formula, space group, functional, interband ε_2 at 0.5 eV, interband ε_2 at 0.75 eV, interband ε_2 at 1 eV, interband ε_2 at 1.25 eV, interband ε_2 at 1.5 eV, interband ε_2 at 2 eV
InGa4Al, C2/m, r2SCAN, 137, 89, 55, 38, 34, 26